[r2SCAN meta-GGA] Mg6Cu2Zn (Immm, No. 71): incompressibility = 51 GPa
[r2SCAN meta-GGA] In2Mo6Se7 (R3): magnetic moment = 0.00 μB per atom
[HSE06 hybrid DFT] CuAu3Ga2Al2Te8 (P-4, No. 81): density = 6.59 g/cc, formation energy ΔEcp relative to the most competing phases = 18 meV atom⁻¹
[HSE06 hybrid DFT] ordered Mg2.5Zn0.5Sb2 (P3m1, No. 156): theoretical VBM–CBM gap = 0.38 eV